DFT results

Q: What does r2SCAN+D3(BJ) give for neutral boron in an interstitial position (B<sub>i</sub>) in intermetallic CaLa<sub>2</sub>Bi<sub>9</sub> (P4/mmm, tetragonal) (24 atoms per supercell, pure elements as reference) (remark: doubtful: it includes the strain energy of another functional's geometry)?
A: The formation energy is 2.3 eV.

Task: estimate the GGA-PBEsol result for a substitutional copper impurity at the tungsten site (Cu<sub>W</sub>) in hexagonal Si<sub>2</sub>W (1 in every 9 substituted).
Answer: substitution energy 2.6 eV

Q: What does PET-OMat-S (machine-learned potential) give for a substitutional germanium impurity at the indium site (Ge<sub>In</sub>) in scandium indium selenide (Sc<sub>2</sub>InSe) (R-3m, rhombohedral) (1 in every 7 substituted)?
A: The substitution energy is -0.7 eV.

Task: estimate the TM result for the (100) surface of YAu2Al2 (I4/mmm) (4.1 Å film) (remark: doubtful: it includes the strain energy of another functional's geometry).
Answer: surface energy 1.6 J/m2

Q: What does GGA-PBEsol give for ordered LaPSe<sub>0.5</sub>S<sub>0.5</sub> (Pnma, orthorhombic)?
A: The volume is 23 Å³/atom.

Q: What does HSE give for Mo substituting for Al (6-fold site) in theta-Al2O3 (C2/m) (1 in 12) (remark: doubtful: differences from other cells or methods may come from unequal k-meshes, smearings or other settings)?
A: The largest spin moment on one atom is 1.931 μB.

Q: What does r2SCAN+SOC give for Pb substituting for Ga (12-fold site) in LaCu4Ga6 (P-6m2) (1 in 18)?
A: The density of states within about 0.4 eV of the Fermi level is 0.313 states/eV per atom.

Q: What does GGA-PBEsol give for a (10-10)-oriented surface of strontium thorium chloride (SrThCl<sub>6</sub>) (R-3, rhombohedral) (slab thickness = 7.8 Å)?
A: The ionization potential is 7.8 eV.

Q: What does SG4 give for intermetallic Nb<sub>5</sub>Cu (101) (P4/mmm, tetragonal) (slab thickness = 12.4 Å)?
A: The work function is 3.4 eV.

Q: What does HISS give for a (100)-oriented surface of calcium chromium nitride (Ca<sub>2</sub>CrN<sub>3</sub>) (P-1, triclinic) (slab thickness = 4.7 Å)?
A: The computed smallest direct gap is 2.501 eV.

Q: What does GGA-PBEsol give for a substitutional gold impurity at the mercury site (Au<sub>Hg</sub>) (site 3 of 3) in Hg<sub>3</sub>SeTe<sub>5</sub>Zn<sub>3</sub> (Pm, monoclinic) (1 in every 6 substituted)?
A: The substitution energy is 0.6 eV.

Q: What does TASK give for ordered TaMoS<sub>1.5</sub>Se<sub>2.5</sub> (P3m1, trigonal)?
A: The density of states within about 0.4 eV of the Fermi level is 0.337 states/eV per atom.

Task: estimate the r²SCAN result for a substitutional manganese impurity at the zinc site (Mn<sub>Zn</sub>) (site 3 of 3) in 6H-SZn (P6<sub>3</sub>mc, hexagonal) (1 in every 18 substituted).
Answer: lattice constant a 3.817 Å, lattice constant c 18.73 Å, mean distance from the doped site to its 4 nearest neighbours 2.395 Å and change in volume per atom 0.631 %

Task: estimate the PET-MAD-S 1.6 (machine-learned potential) result for a (010)-oriented surface of magnesium iridium phosphide (MgIrP) (P2<sub>1</sub>/c, monoclinic) (slab thickness = 10.3 Å).
Answer: surface energy 1.5 J/m2

Task: estimate the HSE result for intermetallic CoPt<sub>8</sub> (110) (I4/mmm, tetragonal) (slab thickness = 5.8 Å).
Answer: computed band gap 0.0 eV

Q: What does GGA-PBEsol give for neutral gallium on the antimony site (Ga<sub>Sb</sub>) (site 3 of 4) in Ga<sub>6</sub>InP<sub>3</sub>Sb<sub>4</sub> (Cm, monoclinic) (42 atoms per supercell, pure elements as reference) (remark: doubtful)?
A: The formation energy is 0.9 eV.